compound, case, functional, result
reactant complex of the gas-phase reaction MoO2(acac)2 + C6H5OH → MoO2(OC6H5)(acac) + Hacac, "singlet; second reactant: a molecular model of a phenolic hydroxyl; surface modeled: an oxidised carbon mask, or a resist; Hacac: acetylacetone (enol), acac: acetylacetonate", ωB97X-D3(BJ), d(H–O) for the bond formed by the reaction 2.81 angstrom; H-O Mayer bond order (bond formed by the reaction) 0.00
product complex of the gas-phase protolysis Ru(acac)3 + HI → Ru(acac)2I + Hacac, "doublet; Hacac: acetylacetone (enol), acac: acetylacetonate", ωB97X-D3(BJ), d(H–O) for the bond formed by the reaction 1.00 angstrom; H-O Mayer bond order (bond formed by the reaction) 0.90
the transition state of the gas-phase protolysis Ta(CH3O)2(NH2)3 + NH3 → Ta(CH3O)(NH2)4 + CH3OH, singlet path, ωB97X-D3(BJ), bond-forming H···O distance 1.16 angstrom; Mayer bond order of the incipient H···O bond 0.54
the transition state of the gas-phase protolysis Ta(CH3O)3(OH)2 + H2O → Ta(CH3O)2(OH)3 + CH3OH, singlet path, ωB97X-D3(BJ), bond-forming H···O distance 1.21 angstrom; Mayer bond order of the incipient H···O bond 0.47